Simulation summary

CaPbTi2O6 in Pmm2 (at 2.5 GPa) was studied in DFT (PBE) (remark: doubtful), where its hole mass (harmonic mean over directions) equals 1.415 m_e.

Within DFT (PBE), Al2 Hf1 O6 Sr1 in #44 ((001)-plane biaxial strain: +1.6%, cell clamped out of plane) is found to have a hole mass (harmonic mean over directions) of 1.196 m_e, an energy relative to the unstrained cell of 5.256 meV/atom and a mean in-plane stress, positive in tension of 5.167 GPa.

Within GLLB-SC, B1 sodium bromide (P = 3 GPa) is found to have a hole mass (harmonic mean over directions) of 1.055 m_e.

Within DFT (PBEsol), ordered Ga₀.₂Al₀.₈Sb in #44 is found to have a hole mass (harmonic mean over directions) of 0.144 m_e.